β-Ga2O3, indium–oxygen defect pair (In_Ga–O_i), charge -1, spin 1/2, on the Ga site with 6 O at a mean 2.00 Å, about C1 symmetry, nucleus: Ga with 6 O at 1.85 to 2.10 Å, 3.36 Å from the atom with the most spin by r²SCAN on HSE06 geometries (remark: this charge is never the stable one; the isotropic part lacks core polarization; in a test radical the isotropic part was over 25% off the all-electron value) → ⁶⁹Ga isotropic hyperfine coupling -31.5 MHz, dipolar hyperfine coupling T(⁶⁹Ga) (A∥ = A_iso + 2T) 0.52 MHz
Ga_Al substitutional defect near the Al2O3/GaN(0001) interface, 1.1 Å into the amorphous Al2O3 from interface 2, the N face, (000-1), of GaN against Al2O3, at a site bonded to 1 N + 4 O, Fermi level at the VBM of GaN, against α-Ga and fcc Al by DFT-HSE06 (remark: one site in one model; a hybrid's energy for a metal is a doubtful reference; not checked against measurements) → E_form(q = +1) 2.66 eV, E_form(q = 0) 2.64 eV